Computed values

formula	symmetry	case	theory	reflectivity at 633 nm [%]	quasi-static Q_LSPR (−ε1/ε2) at 633 nm	perceptual lightness L*	a* (redness/greenness)	b* (yellowness/blueness)	CIELAB chroma
Cu2ZrTe3	C2/m	wavelength: 633, thickness: 10	PBEsol	43	0.00	71	-1	3	3